When interstitial Rh in RhSi (P213) is calculated with r2SCAN + transition-state theory with r2SCAN vibrations (remark: this method missed its lab check on diffusion in compounds), the log10 of the defect's own diffusion coefficient in cm²/s at 300 °C is -11.7.
We ran ωB97M-V//ωB97X-D3(BJ) on the gas-phase dissociation SiH2MeCl⁻ → SiH2Me⁻ + Cl (remark: not checked against measurements; the ion is at best metastable) and found that its dissociation energy at 0 K is 3.11 eV.